DFT results

compound, space group, case, functional, result
TaWMoP3, P3m1, -, optB88-vdW, DOS within ~0.4 eV of EF 0.417 states/eV per atom
3C-SiC, F-43m, "(110) surface, 4.6 Å film, hydrogen-capped", DFT (PBE), VBM depth below vacuum 5.24 eV
Al₂NP, R3̄m, -, LAK, DOS within ~0.4 eV of EF 0.159 states/eV per atom
zinc metasilicate, C2/m, "neutral oxygen monovacancy (2-fold site), 30 atoms/cell", DFT (PBE), mean radial shift ⟨Δr⟩ of the defect's first neighbours (negative if inward) -0.073 Å; max. displacement of host atoms 0.080 Å
(1 0 0)-oriented LiBeAs surface, P4/nmm, 7.5 Å slab, DFT (PBE), EA 2.82 eV
CdMgTe2, P3m1, "(11-20) surface, 4.6 Å film", HSE06@PBE, EA 2.92 eV
(1 0 0)-oriented lanthanum copper oxyselenide surface, P4/nmm, 6.0 Å slab, LAK, VBM depth below vacuum 3.31 eV
HgSiCSe, R3m, "sheet, 2 layers", PBE+D3(BJ), average nearest-neighbor distance 2.072 Å; z_max − z_min of the atomic positions 9.641 Å; mean interlayer distance 6.344 Å